Computed values

Calculations on a vertical MoTeSe/W₀.₂₅Mo₀.₇₅Te₂ heterostructure of monolayers with r2SCAN+rVV10 with HSE06 band edges yield a conduction band offset of the top layer with respect to the bottom layer of -0.429 eV.
Calculations on a vertical SrFI/ZrSe₃ heterostructure of monolayers with r2SCAN+rVV10 with HSE06 band edges yield a conduction band offset of the top layer with respect to the bottom layer of 2.78 eV.
With r2SCAN+rVV10 with HSE06 band edges, we obtain for PtTe2 on In2Se3-oct (remark: unreliable, as it has next to no gap) a conduction band offset of the top layer with respect to the bottom layer of 1.08 eV.
With r2SCAN+rVV10 with HSE06 band edges, we obtain for PtTeSe on PbI2 a conduction band offset of the top layer with respect to the bottom layer of -0.220 eV.
Calculations on a vertical ScOBr/Bi₂Se₃ heterostructure of monolayers with r2SCAN+rVV10 with HSE06 band edges yield a conduction band offset of the top layer with respect to the bottom layer of 2.12 eV.
With r2SCAN+rVV10 with HSE06 band edges, we obtain for a vertical WSSe/HfSe₂ heterostructure of monolayers a conduction band offset of the top layer with respect to the bottom layer of 1.40 eV.
With r2SCAN+rVV10 with HSE06 band edges, we obtain for phosphorene on SnSe2 (remark: unreliable, as it has next to no gap) a conduction band offset of the top layer with respect to the bottom layer of 1.07 eV.
Calculations on a vertical TiNBr/WS₂ heterostructure of monolayers with r2SCAN+rVV10 with HSE06 band edges yield a conduction band offset of the top layer with respect to the bottom layer of -1.54 eV.
Calculations on a vertical HfSeS/In2Se3-oct heterostructure of monolayers with r2SCAN+rVV10 with HSE06 band edges yield a conduction band offset of the top layer with respect to the bottom layer of 0.657 eV.
With r2SCAN+rVV10 with HSE06 band edges, we obtain for ZrNBr on GaS a conduction band offset of the top layer with respect to the bottom layer of -0.909 eV.
Calculations on a vertical Bi₂Se₃/WSeS heterostructure of monolayers with r2SCAN+rVV10 with HSE06 band edges yield a conduction band offset of the top layer with respect to the bottom layer of -1.37 eV.